Ba₁₅GdMgSc₁₅O₄₀ in #1 was studied in r2SCAN meta-GGA, where its volume per atom equals 15.5 Å³/atom.
Within r²SCAN+rVV10, Cu₂ReCl₆ in #148 is found to have a formation energy per atom of -0.80 eV per atom.
Within HSE06 (on a learned potential's structures, which DFT didn't relax again where its forces were small, with any size correction from that potential's own relaxations, and in HSE06's lattice), NaBaLaWO₆ in #7 (ion: O, by: vacancy, directions: 1) is found to have an Em(V_O) along the lowest-barrier path (HSE06) of 1.28 eV.
Within r2SCAN meta-GGA, Y3Ge8 in Immm is found to have a bulk modulus B of 79 GPa.